First-principles data

Formula; Space group; Case; Theory; Remark; Calculated electronic band gap [eV]
NaAgO2; C2/c; -; HSEsol+SOC; -; 2.87
ordered Ga0.5Al0.5N; P4/mmm; under biaxial strain of +1% in the (100) plane; PBEsol+D3(BJ); -; 1.06
ordered Hf0.5Zr0.5Se1.75Te0.25; Pm; -; HSE12; -; 0.61
CsKPdO2; C2/m; -; HSE06; -; 3.10
LuTeCl; P4/nmm; -; rMS-RPBEl; -; 0.80
InAlWO6; P-31c; (0001)-plane biaxial strain: +3%, cell clamped out of plane; LC-ωPBE; doubtful: the run may have ended in a false, metastable or unconverged electronic or spin state; 9.58
LaAu2InO4; P-3m1; -; B3PW91; -; 1.76
SnPbSi2CGe3; Cm; -; HSE06; -; 0.00